Relaxed structures from a DFT study of RuCp2 adsorbed on bare Ni(111)

They can include metastable forms and reference structures, such as a clean host or a free molecule. Learned potentials proposed many of the starting structures, and made any amorphous part.

A slab (C10H10Ni64Ru, net moment 48.8 μB), relaxed in r2SCAN+rVV10 with the first 32 atoms held:
85
Lattice="9.8011 0 0 -4.9006 8.488 0 0 0 27" pbc="T T F"
Ni 0 1.415 5
Ni 2.45 1.415 5
Ni 4.901 1.415 5
Ni 7.351 1.415 5
Ni -1.225 3.537 5
Ni 1.225 3.537 5
Ni 3.675 3.537 5
Ni 6.126 3.537 5
Ni -2.45 5.659 5
Ni 0 5.659 5
Ni 2.45 5.659 5
Ni 4.901 5.659 5
Ni -3.675 7.781 5
Ni -1.225 7.781 5
Ni 1.225 7.781 5
Ni 3.675 7.781 5
Ni 1.225 0.707 7.001
Ni 3.675 0.707 7.001
Ni 6.126 0.707 7.001
Ni 8.576 0.707 7.001
Ni 0 2.829 7.001
Ni 2.45 2.829 7.001
Ni 4.901 2.829 7.001
Ni 7.351 2.829 7.001
Ni -1.225 4.951 7.001
Ni 1.225 4.951 7.001
Ni 3.675 4.951 7.001
Ni 6.126 4.951 7.001
Ni -2.45 7.073 7.001
Ni 0 7.073 7.001
Ni 2.45 7.073 7.001
Ni 4.901 7.073 7.001
Ni 2.46 0 9.014
Ni -1.206 2.121 8.973
Ni 1.249 2.115 8.986
Ni 3.692 2.104 9.004
Ni 6.136 2.116 8.966
Ni 0.021 4.25 8.998
Ni 2.48 4.224 9.004
Ni 4.901 4.222 9.007
Ni 7.354 4.234 8.981
Ni -3.659 6.362 8.987
Ni -1.218 6.381 9.018
Ni 1.23 6.358 9.003
Ni 3.692 6.351 8.995
Ni -4.882 8.481 8.98
Ni -0.006 8.487 9.016
Ni 2.457 8.475 8.978
Ni 7.431 1.398 10.932
Ni 6.184 3.528 10.942
Ni -0.004 1.404 10.957
Ni 2.399 1.423 11.023
Ni 5.02 1.407 10.996
Ni -1.194 3.524 10.963
Ni 1.211 3.555 10.959
Ni -2.432 5.625 10.966
Ni 0.008 5.665 11.027
Ni 2.465 5.656 10.98
Ni 4.913 5.657 10.983
Ni 1.279 7.75 10.967
Ni -3.699 7.757 11.003
Ni 3.694 7.765 10.97
Ni 3.665 3.514 11.08
Ni -1.24 7.801 11.128
C 3.546 0.419 12.876
C 4.944 0.886 12.897
C 4.944 2.323 12.918
C 2.707 1.631 12.964
C 3.572 2.804 12.984
Ru -2.488 6.831 13.082
H 5.799 2.903 13.246
H 5.004 5.016 13.233
H 5.762 0.268 13.255
H 1.742 1.617 13.458
H 3.288 3.704 13.523
H -1.486 8.143 13.743
C 5.743 5.525 13.838
H -2.341 4.071 13.948
C -2.777 5.015 14.236
H 4.716 7.463 14.298
C 5.574 6.82 14.424
C -2.167 5.98 15.09
C -3.069 7.087 15.201
H -1.204 5.891 15.567
H -2.877 8.002 15.743

A slab (C10H10Ni64Ru, net moment 49.1 μB), relaxed in r2SCAN+rVV10 with the first 32 atoms held:
85
Lattice="9.8011 0 0 -4.9006 8.488 0 0 0 27" pbc="T T F"
Ni 0 1.415 5
Ni 2.45 1.415 5
Ni 4.901 1.415 5
Ni 7.351 1.415 5
Ni -1.225 3.537 5
Ni 1.225 3.537 5
Ni 3.675 3.537 5
Ni 6.126 3.537 5
Ni -2.45 5.659 5
Ni 0 5.659 5
Ni 2.45 5.659 5
Ni 4.901 5.659 5
Ni -3.675 7.781 5
Ni -1.225 7.781 5
Ni 1.225 7.781 5
Ni 3.675 7.781 5
Ni 1.225 0.707 7.001
Ni 3.675 0.707 7.001
Ni 6.126 0.707 7.001
Ni 8.576 0.707 7.001
Ni 0 2.829 7.001
Ni 2.45 2.829 7.001
Ni 4.901 2.829 7.001
Ni 7.351 2.829 7.001
Ni -1.225 4.951 7.001
Ni 1.225 4.951 7.001
Ni 3.675 4.951 7.001
Ni 6.126 4.951 7.001
Ni -2.45 7.073 7.001
Ni 0 7.073 7.001
Ni 2.45 7.073 7.001
Ni 4.901 7.073 7.001
Ni 3.668 6.367 8.936
Ni 0.024 -0.001 9.007
Ni 2.448 0.003 9.014
Ni -1.196 2.108 9.002
Ni 1.236 2.116 9.015
Ni 3.668 2.119 9.018
Ni 6.137 2.116 8.978
Ni -2.427 4.235 9.005
Ni 0.03 4.225 9.012
Ni 2.455 4.216 9.033
Ni 4.903 4.224 8.973
Ni -3.652 6.383 8.984
Ni -1.217 6.356 8.984
Ni 1.236 6.351 8.992
Ni 0.003 8.485 8.985
Ni 2.467 8.484 8.985
Ni 4.869 5.69 10.847
Ni -0.017 1.383 11.043
Ni 2.507 1.399 11.041
Ni 4.945 1.392 10.962
Ni 7.345 1.391 10.957
Ni -1.21 3.539 10.972
Ni 6.176 3.502 10.99
Ni 3.752 3.561 11.038
Ni -2.425 5.64 11.023
Ni 0.014 5.677 10.963
Ni 2.463 5.683 10.97
Ni -3.656 7.729 11.046
Ni -1.182 7.752 10.959
Ni 1.238 7.773 10.98
Ni 3.655 7.758 10.953
Ni 1.247 3.563 11.123
C 1.179 0.887 12.917
Ru 5.676 5.058 12.85
C 0.016 1.742 12.996
C 2.369 1.713 12.995
C 0.495 3.122 13.048
C 1.926 3.102 13.055
H -3.737 8.322 13.195
H 3.298 1.364 13.431
H 8.873 1.419 13.42
H -0.104 3.948 13.411
H 2.553 3.913 13.404
H 7.372 3.012 14.091
C 6.728 3.837 14.346
H -1.684 5.597 14.385
H 4.722 2.859 14.507
C -2.68 5.2 14.502
C 5.316 3.758 14.558
C 5.955 5.959 14.828
C 4.838 5.071 14.867
H -3.878 7.022 15.013
H 3.818 5.346 15.086

A slab (C10H10Ni64Ru, net moment 38 μB), relaxed in rev-vdW-DF2 with the first 32 atoms held:
85
Lattice="9.8913 0 0 -4.9457 8.5661 0 0 0 27.2484" pbc="T T F"
Ni 0 1.428 5.046
Ni 2.472 1.428 5.046
Ni 4.946 1.428 5.046
Ni 7.419 1.428 5.046
Ni -1.236 3.57 5.046
Ni 1.236 3.57 5.046
Ni 3.709 3.57 5.046
Ni 6.182 3.57 5.046
Ni -2.473 5.711 5.046
Ni 0 5.711 5.046
Ni 2.473 5.711 5.046
Ni 4.946 5.711 5.046
Ni -3.709 7.853 5.046
Ni -1.236 7.853 5.046
Ni 1.236 7.853 5.046
Ni 3.709 7.853 5.046
Ni 1.236 0.714 7.065
Ni 3.709 0.714 7.065
Ni 6.182 0.714 7.065
Ni 8.655 0.714 7.065
Ni 0 2.855 7.065
Ni 2.472 2.855 7.065
Ni 4.946 2.855 7.065
Ni 7.419 2.855 7.065
Ni -1.236 4.997 7.065
Ni 1.236 4.997 7.065
Ni 3.709 4.997 7.065
Ni 6.182 4.997 7.065
Ni -2.473 7.138 7.065
Ni 0 7.138 7.065
Ni 2.473 7.138 7.065
Ni 4.946 7.138 7.065
Ni 2.479 0.002 9.103
Ni 4.938 0 9.107
Ni -1.22 2.146 9.058
Ni 1.253 2.14 9.071
Ni 3.726 2.127 9.094
Ni 6.19 2.133 9.056
Ni -2.466 4.279 9.056
Ni 0.009 4.298 9.075
Ni 2.496 4.266 9.091
Ni 4.941 4.266 9.09
Ni -3.7 6.421 9.076
Ni -1.231 6.446 9.113
Ni 1.238 6.418 9.085
Ni 3.719 6.414 9.076
Ni -4.936 8.564 9.068
Ni 2.477 8.557 9.064
Ni 7.494 1.419 11.034
Ni 6.232 3.571 11.035
Ni -0.003 1.422 11.057
Ni 2.413 1.449 11.121
Ni 5.072 1.433 11.125
Ni -1.216 3.567 11.062
Ni 1.214 3.593 11.054
Ni -2.463 5.677 11.073
Ni 0.001 5.723 11.123
Ni 2.483 5.704 11.073
Ni 4.95 5.705 11.072
Ni -3.739 7.831 11.114
Ni 1.281 7.825 11.065
Ni 3.723 7.84 11.07
Ni 3.692 3.548 11.193
Ni -1.264 7.886 11.255
C 3.592 0.353 13.002
C 4.998 0.805 13.026
C 2.762 1.581 13.061
C 5.018 2.245 13.053
C 3.646 2.749 13.078
Ru -2.566 6.88 13.209
H 5.817 0.169 13.375
H 5.879 2.822 13.392
H 5.04 5.029 13.359
H 1.793 1.587 13.565
H 3.362 3.657 13.623
H -1.502 8.158 13.881
C 5.776 5.545 13.974
H -2.37 4.107 14.063
C -2.819 5.052 14.361
H 4.722 7.481 14.44
C 5.595 6.844 14.561
C -2.212 6.028 15.212
C -3.13 7.13 15.33
H -1.236 5.949 15.683
H -2.947 8.051 15.881

A slab (C10H10Ni64Ru, net moment 39.2 μB), relaxed in vdW-DF2 with the first 32 atoms held:
85
Lattice="10.2343 0 0 -5.1172 8.8632 0 0 0 28.1934" pbc="T T F"
Ni 0 1.478 5.221
Ni 2.558 1.478 5.221
Ni 5.118 1.478 5.221
Ni 7.676 1.478 5.221
Ni -1.279 3.693 5.221
Ni 1.279 3.693 5.221
Ni 3.837 3.693 5.221
Ni 6.397 3.693 5.221
Ni -2.558 5.909 5.221
Ni 0 5.909 5.221
Ni 2.558 5.909 5.221
Ni 5.118 5.909 5.221
Ni -3.837 8.125 5.221
Ni -1.279 8.125 5.221
Ni 1.279 8.125 5.221
Ni 3.837 8.125 5.221
Ni 1.279 0.738 7.31
Ni 3.837 0.738 7.31
Ni 6.397 0.738 7.31
Ni 8.955 0.738 7.31
Ni 0 2.954 7.31
Ni 2.558 2.954 7.31
Ni 5.118 2.954 7.31
Ni 7.676 2.954 7.31
Ni -1.279 5.17 7.31
Ni 1.279 5.17 7.31
Ni 3.837 5.17 7.31
Ni 6.397 5.17 7.31
Ni -2.558 7.386 7.31
Ni 0 7.386 7.31
Ni 2.558 7.386 7.31
Ni 5.118 7.386 7.31
Ni 7.657 0.018 9.336
Ni 2.578 0.039 9.39
Ni 5.114 0.029 9.394
Ni -1.258 2.204 9.4
Ni 1.297 2.188 9.445
Ni 3.848 2.226 9.45
Ni 6.385 2.217 9.404
Ni 0.007 4.418 9.381
Ni 2.576 4.41 9.411
Ni 5.106 4.43 9.424
Ni 7.67 4.42 9.397
Ni 1.278 6.641 9.372
Ni 3.844 6.633 9.375
Ni 6.398 6.641 9.391
Ni -1.282 6.65 9.379
Ni -5.109 8.861 9.385
Ni 7.701 1.466 11.425
Ni 1.23 3.686 11.431
Ni 6.424 3.718 11.447
Ni 2.515 5.905 11.438
Ni -3.743 8.095 11.442
Ni -1.26 8.079 11.414
Ni 1.259 8.091 11.42
Ni 3.708 8.092 11.39
Ni -1.27 3.665 11.463
Ni -2.537 5.884 11.467
Ni -0.009 5.885 11.453
Ni 5.123 6 11.535
Ni -0.015 1.391 11.568
Ni 5.182 1.438 11.578
Ni 2.568 1.479 11.628
Ni 3.835 3.77 11.582
Ru 5.022 8.065 13.355
C 4.953 1.524 13.737
C 5.039 2.959 13.749
C 3.712 3.499 13.74
C 3.544 1.177 13.809
C 2.787 2.376 13.802
H 5.947 3.526 13.907
H 3.166 0.19 14.014
H 5.754 0.86 14.033
H 1.736 2.463 14.029
H 3.456 4.507 14.032
H 2.888 6.729 14.976
C 3.79 7.302 15.12
H 8.163 0.556 15.164
H 5.397 5.732 15.224
C 5.123 6.774 15.247
C 3.872 8.729 15.219
C 0.137 0.217 15.409
C -4.215 7.871 15.448
H 0.522 1.215 15.533
H -3.148 7.797 15.586

A slab (C10H10Ni64Ru, net moment 38.3 μB), relaxed in rev-vdW-DF2 with the first 32 atoms held:
85
Lattice="9.8913 0 0 -4.9457 8.5661 0 0 0 27.2484" pbc="T T F"
Ni 0 1.428 5.046
Ni 2.472 1.428 5.046
Ni 4.946 1.428 5.046
Ni 7.419 1.428 5.046
Ni -1.236 3.57 5.046
Ni 1.236 3.57 5.046
Ni 3.709 3.57 5.046
Ni 6.182 3.57 5.046
Ni -2.473 5.711 5.046
Ni 0 5.711 5.046
Ni 2.473 5.711 5.046
Ni 4.946 5.711 5.046
Ni -3.709 7.853 5.046
Ni -1.236 7.853 5.046
Ni 1.236 7.853 5.046
Ni 3.709 7.853 5.046
Ni 1.236 0.714 7.065
Ni 3.709 0.714 7.065
Ni 6.182 0.714 7.065
Ni 8.655 0.714 7.065
Ni 0 2.855 7.065
Ni 2.472 2.855 7.065
Ni 4.946 2.855 7.065
Ni 7.419 2.855 7.065
Ni -1.236 4.997 7.065
Ni 1.236 4.997 7.065
Ni 3.709 4.997 7.065
Ni 6.182 4.997 7.065
Ni -2.473 7.138 7.065
Ni 0 7.138 7.065
Ni 2.473 7.138 7.065
Ni 4.946 7.138 7.065
Ni 3.696 6.431 9.034
Ni 0.016 0.004 9.094
Ni 2.473 0.009 9.097
Ni 7.426 0.001 9.067
Ni -1.217 2.135 9.083
Ni 1.246 2.139 9.106
Ni 3.699 2.138 9.109
Ni 6.187 2.135 9.06
Ni -2.459 4.277 9.084
Ni 0.024 4.266 9.096
Ni 2.474 4.263 9.115
Ni 4.942 4.265 9.072
Ni -3.692 6.433 9.07
Ni -1.231 6.417 9.065
Ni 1.24 6.418 9.068
Ni 0.002 8.565 9.067
Ni 4.912 5.747 10.993
Ni 4.989 1.412 11.058
Ni 7.417 1.415 11.058
Ni 6.223 3.538 11.097
Ni -1.231 3.575 11.07
Ni 3.768 3.589 11.145
Ni -2.45 5.697 11.122
Ni 0.006 5.732 11.058
Ni 2.481 5.744 11.059
Ni -3.69 7.81 11.12
Ni -1.201 7.822 11.053
Ni 3.698 7.844 11.06
Ni 1.247 7.852 11.075
Ni -0.021 1.41 11.15
Ni 2.522 1.389 11.185
Ni 1.248 3.608 11.222
Ru 5.854 5.069 12.974
C 1.611 0.985 13.073
C 0.308 1.654 13.094
C 2.648 1.988 13.116
C 0.573 3.096 13.13
C 1.998 3.305 13.139
H -3.195 8.515 13.39
H 3.653 1.808 13.499
H -0.149 3.828 13.494
H 2.487 4.203 13.519
H -0.561 1.207 13.587
H 7.642 3.17 14.342
C 6.957 3.987 14.548
H -1.621 5.818 14.466
C -2.606 5.381 14.614
H 4.993 2.921 14.787
C 5.546 3.856 14.77
C 6.08 6.106 14.902
C 5.004 5.167 14.996
H -3.898 7.184 15.02
H 3.964 5.407 15.204

A slab (C10H10Ni64Ru, net moment 39.5 μB), relaxed in vdW-DF2 with the first 32 atoms held:
85
Lattice="10.2343 0 0 -5.1172 8.8632 0 0 0 28.1934" pbc="T T F"
Ni 0 1.478 5.221
Ni 2.558 1.478 5.221
Ni 5.118 1.478 5.221
Ni 7.676 1.478 5.221
Ni -1.279 3.693 5.221
Ni 1.279 3.693 5.221
Ni 3.837 3.693 5.221
Ni 6.397 3.693 5.221
Ni -2.558 5.909 5.221
Ni 0 5.909 5.221
Ni 2.558 5.909 5.221
Ni 5.118 5.909 5.221
Ni -3.837 8.125 5.221
Ni -1.279 8.125 5.221
Ni 1.279 8.125 5.221
Ni 3.837 8.125 5.221
Ni 1.279 0.738 7.31
Ni 3.837 0.738 7.31
Ni 6.397 0.738 7.31
Ni 8.955 0.738 7.31
Ni 0 2.954 7.31
Ni 2.558 2.954 7.31
Ni 5.118 2.954 7.31
Ni 7.676 2.954 7.31
Ni -1.279 5.17 7.31
Ni 1.279 5.17 7.31
Ni 3.837 5.17 7.31
Ni 6.397 5.17 7.31
Ni -2.558 7.386 7.31
Ni 0 7.386 7.31
Ni 2.558 7.386 7.31
Ni 5.118 7.386 7.31
Ni 3.825 6.649 9.345
Ni 0.009 0.016 9.406
Ni 2.559 0.024 9.412
Ni 5.113 -0.001 9.377
Ni -1.256 2.208 9.404
Ni 3.82 2.218 9.43
Ni 6.396 2.206 9.351
Ni -2.546 4.433 9.387
Ni 0.029 4.415 9.416
Ni 2.551 4.407 9.442
Ni 5.116 4.43 9.382
Ni -1.281 6.642 9.385
Ni 1.279 6.639 9.379
Ni -3.828 6.657 9.392
Ni 2.56 8.862 9.37
Ni 1.283 2.213 9.451
Ni 5.157 1.461 11.431
Ni 7.66 1.452 11.424
Ni -1.279 3.715 11.427
Ni -0.004 5.938 11.44
Ni 2.563 5.947 11.437
Ni 5.083 5.995 11.44
Ni -3.818 8.112 11.448
Ni -1.255 8.102 11.438
Ni 3.809 8.119 11.427
Ni 6.463 3.626 11.453
Ni 3.942 3.744 11.502
Ni -2.562 5.903 11.548
Ni 1.277 8.122 11.455
Ni -0.044 1.46 11.582
Ni 2.628 1.479 11.597
Ni 1.304 3.738 11.641
Ru 6.057 5.031 13.38
C 0.114 1.764 13.726
C 2.446 1.895 13.743
C 1.331 0.998 13.755
C 0.493 3.17 13.781
C 1.911 3.255 13.785
H -3.727 8.795 13.915
H 9.384 1.384 14.033
H 3.449 1.628 14.042
H -0.185 3.98 14.007
H 2.487 4.13 14.041
H 7.602 3.058 15.088
C 6.962 3.918 15.201
C -2.851 5.286 15.244
H -1.835 5.642 15.183
H 4.915 3.01 15.299
C 5.533 3.894 15.301
C 5.07 5.249 15.436
C 6.215 6.108 15.405
H -4.029 7.182 15.495
H 4.045 5.564 15.554
